A (320)-oriented surface of YGaN2 [Pna21] was studied in r2SCAN, where its E_surf equals 1.39 J/m^2. The (10-3) surface of CaNd3Ru4O12 [Pm] was studied in r2SCAN, where its E_surf equals 1.50 J/m^2.